## SmNi₂Sn₂ in P4/nmm, #129
r2SCAN results
heat of formation: -0.54 eV per atom